MgMn₂Pd₉ (P4/mmm) by r2SCAN meta-GGA → abs(CQ) for Mn 0.947 MHz, highest Mn NQR frequency 0.284 MHz
Ge₃In₃Y₂ (Pmmm) by r2SCAN meta-GGA → elastic tensor component C11 97.2 GPa, elastic tensor component C12 60.6 GPa, elastic tensor component C13 49.3 GPa, elastic tensor component C22 93.5 GPa, elastic tensor component C23 52.1 GPa, elastic tensor component C33 111 GPa
IrPdZn4 (C2/m) by r2SCAN meta-GGA → N_5d(EF) of Ir in states/(eV·Ir atom) 0.45, N_4d(EF) of Pd in states/(eV·Pd atom) 0.15, N_3d(EF) of Zn in states/(eV·Zn atom) 0.009
Ga₅Ir₆Mg (Cmmm) by r2SCAN meta-GGA → interband ε2 averaged over 800–2500 nm 21
AsCl₆Cs₂K (Fm-3m) by r2SCAN with spin–orbit coupling → spin splitting ΔEVB 0.00 meV, k-linear spin-splitting coefficient of the valence band 0.00 eV Å, conduction-band spin splitting 0.00 meV, spin-splitting strength α in the conduction band 0.00 eV Å
Ag₂MgZn₄ (Cm) by r2SCAN meta-GGA → g(EF) 0.23 per eV per atom
Mg₅PRh₆ (Immm) by r2SCAN meta-GGA → G 74.4 GPa, Young's modulus E 190 GPa, Poisson's ratio 0.27, theoretical density 7.52 g cm⁻³, hydrostatic bulk modulus 140 GPa, A^U 0.05
F₆HKPb (P1) by r2SCAN meta-GGA → n-type DOS effective mass 1.1 m_0, conduction-band effective DOS at 300 K 2.9e+19 cm^-3, mh* 16 m_0, effective hole mass for density of states calculations 16 m_0, 300 K effective density of valence-band states NV 1.7e+21 cm^-3, energy separation ΔE to the next valence band 0.01 eV
ScRhGa3 (Pm-3m) by r2SCAN meta-GGA → ωp 2.95 eV, Fermi-surface rms average of vF 3.52 ×10⁵ m/s, electrical resistivity times electron MFP 21.8 ×10⁻¹⁶ Ω m²
hexagonal Mn₅Si₃ (P6₃/mcm) by r2SCAN meta-GGA → Bader partial charge averaged over Mn sites 0.38 e, Bader partial charge averaged over Si sites -0.63 e
C₁₂H₂₀N₂O₂ (C2/c) by r2SCAN+rVV10 → C–H nearest-neighbor distance 1.09 Å, O–N nearest-neighbor distance 1.28 Å, C–N nearest-neighbor distance 1.49 Å
Li₂NaNpS₄ (I-4m2) by HSE06 hybrid DFT → computed E_gap 1.57 eV
platinum manganese (P4/mmm) by r2SCAN meta-GGA → ωp 2.62 eV, Fermi-surface rms average of vF 6.81 ×10⁵ m/s, electrical resistivity times electron MFP 51.3 ×10⁻¹⁶ Ω m², min. plasma freq. 2.60 eV, largest principal plasma frequency 2.63 eV, ρλ along the most favorable axis 51.2 ×10⁻¹⁶ Ω m²
HgInS (C2/m) by r2SCAN with spin–orbit coupling → spin splitting ΔEVB 0.00 meV, k-linear spin-splitting coefficient of the valence band 0.00 eV Å, conduction-band spin splitting 0.00 meV, spin-splitting strength α in the conduction band 0.00 eV Å
ScZnGa2 (Cmcm) by r2SCAN meta-GGA → wavelength of the dip in reflectivity 520 nm, minimum reflectance of the dip 54 %
CuO₂Pt (Pmna) by r2SCAN meta-GGA → B/G 3.75, speed of longitudinal sound waves 4.92 km/s, shear sound velocity 2.18 km/s, average sound velocity 2.46 km/s, Debye temperature 322 K, κ_min 1.0 W m⁻¹ K⁻¹
CsTeTl (C2/m) by r2SCAN+rVV10 → m*h,b 1.1 m_0, hole mass 7° off the a-axis 2.1 m_0, m* of holes at 7° from the normal to (001) 11 m_0
Ag₈AlSn₂ (P-1) by r2SCAN meta-GGA → B0 90 GPa
AuCoSc₃ (Fmmm) by r2SCAN meta-GGA → E_form -0.40 eV atom⁻¹
AuPt₃Sn₆ (R-3m) by r2SCAN meta-GGA (remark: metallic, and in good metals electrons carry most of the heat) → B/G 3.81, speed of longitudinal sound waves 3.54 km/s, shear sound velocity 1.56 km/s, average sound velocity 1.76 km/s, Debye temperature 187 K, κ_min 0.47 W m⁻¹ K⁻¹
AuHfRh₂ (P4/mmm) by r2SCAN meta-GGA → ρλ along the worst axis 16.5 ×10⁻¹⁶ Ω m², degree of transport spin polarisation -24 %
HfMgS₅Sr₂ (Cmc2₁) by HSE06 hybrid DFT → computed E_gap 2.27 eV
DyO₈Rb₃Ta₂ (P-3m1) by r2SCAN meta-GGA → effective hole mass parallel to the ab plane 4.8 m_0, effective hole mass along the crystallographic c axis 4.2 m_0
Y4Rh2CuGa (P4/mmm) by r2SCAN meta-GGA → elastic tensor component C11 134 GPa, elastic tensor component C12 71.6 GPa, elastic tensor component C13 72.2 GPa, elastic tensor component C33 137 GPa, elastic tensor component C44 34.3 GPa, elastic tensor component C66 34.3 GPa